InAl3Sb4 [P-43m] / a thermal average over PBEsol's bands (fitted to HSE06's, with spin-orbit coupling) / m*$_{h}$,cond (HSE06 bands) 0.401 m_0
Rb$_{4}$Au$_{3}$Cl [Im$\bar{3}$m, no. 229], carriers: holes / a thermal average over PBEsol's bands (fitted to HSE06's) / m*$_{h}$,cond (HSE06 bands) 0.232 m_0
ZnBe$_{3}$Te$_{4}$ [I$\bar{4}$2m, no. 121], carriers: holes / a thermal average over PBEsol's bands (fitted to HSE06's, with spin-orbit coupling) / m*$_{h}$,cond (HSE06 bands) 0.451 m_0
InAl$_{2}$Sb$_{3}$ [P$\bar{4}$m2, no. 115], carriers: holes / a thermal average over PBEsol's bands (fitted to HSE06's, with spin-orbit coupling) / m*$_{h}$,cond (HSE06 bands) 0.390 m_0
half-Heusler ZrPdGe, carriers: holes / a thermal average over PBEsol's bands (fitted to HSE06's, with spin-orbit coupling) / m*$_{h}$,cond (HSE06 bands) 0.761 m_0